DFT results

Calculations on SnGe4SiN8 (Pm) with HSE06@PBE yield a theoretical smallest valence-to-conduction band gap at the same k-point of 3.358 eV.

Calculations on hexagonal ZnTe (zinc telluride) (P6₄22, No. 181) (ε_biax = -2.4% in the (112̄0) plane) with rSCAN yield a theoretical smallest valence-to-conduction band gap at the same k-point of 0.872 eV. Experimentally, unstrained ZnTe (F-43m) has a band gap of 2.26 eV (bulk).